DFT results

With DFT (r2SCAN), we obtain for interstitial F in amorphous InGaZnO4 of low density (4.75 g/cm³) (charge -1, as a fluoride ion, with F bonded to Zn at 2.19 Å, In at 2.22 Å, Zn at 2.37 Å) (remark: a learned potential made the glass) a highest harmonic frequency from a partial Hessian of the defect atoms only of 323 cm⁻¹ and a Bader charge of that F of -0.82 e.

Calculations on the chlorine-on-oxygen substitutional defect in amorphous indium-gallium-zinc oxide (In:Ga:Zn molar ratio of 1:1:2) (charge -1, as a chloride ion, with two electrons trapped near it, with Cl bonded to In at 2.45 Å, Zn at 2.75 Å, In at 2.79 Å) with DFT (r2SCAN) (remark: a learned potential made the glass) yield a highest harmonic frequency from a partial Hessian of the defect atoms only of 272 cm⁻¹ and a Bader charge of that Cl of -0.65 e.

With DFT (r2SCAN), we obtain for a-Ga2O3 + 1 H2O (incorporated molecularly or as 2 OH) (charge 0, as two hydroxyls, with O bonded to Ga at 1.90 Å, Ga at 1.97 Å, and O bonded to Ga at 1.91 Å, Ga at 2.02 Å) (remark: a learned potential made the glass) a highest harmonic frequency from a partial Hessian of the defect atoms only of 3647 cm⁻¹ and a ⟨q_Bader⟩ of those O atoms of -1.27 e.

With DFT (r2SCAN), we obtain for one N atom replacing one O atom in amorphous In-Ga oxide (In:Ga atomic ratio 1:5) (charge -1, as a nitride ion, with N bonded to Ga at 1.80 Å, Ga at 1.88 Å, Ga at 1.89 Å) (remark: a learned potential made the glass) a highest harmonic frequency from a partial Hessian of the defect atoms only of 890 cm⁻¹ and a Bader charge of that N of -1.63 e.